compound	system	method	remark	total net Bader charge summed over the adsorbate atoms [e]	adsorption-induced work function change [eV]	highest harmonic vibrational frequency of the adsorbate [1/cm]
CO2 adsorbed on Si-terminated tetragonal WSi2(112) precovered with 12.9 O per nm²	1.24 nm² cell	rev-vdW-DF2	the surface itself rearranges; the layer rearranges into a higher form than its reference, and a lower one may exist; may include a further rebuilding of the surface	-1.61	0.22	1263